When C7H3KN2O6 in C2/c is calculated with r2SCAN+rVV10, the elastic constant C46 is -2.9 GPa.
When Ba3 Pd3 Sn1 in Cmcm, orthorhombic is calculated with r2SCAN meta-GGA, the DOS at the Fermi level (SOC included) is 0.61 per eV per atom.
When stibivanite-2O (VSb2O5) is calculated with r2SCAN+U, the elastic shear modulus is 24.7 GPa, the Young's modulus (Y) is 56.7 GPa, the Poisson coefficient is 0.15, the D_calc is 5.16 g/cm³, the bulk modulus under hydrostatic loading is 23.6 GPa and the universal anisotropy index (5G_V/GR + KV/KR − 6) is 2.6. In the lab, it shows a density of 5.26 g/cm³ (stibivanite-2O, calculated from X-ray cell).
When α-MoB2 in P6/mmm is calculated with r2SCAN meta-GGA, the absorption cross section per unit volume of a small sphere in water from 400 to 700 nm is 11 μm²/μm³ and the absorption cross section per unit volume of a small sphere in water from 700 to 1350 nm is 2.5 μm²/μm³.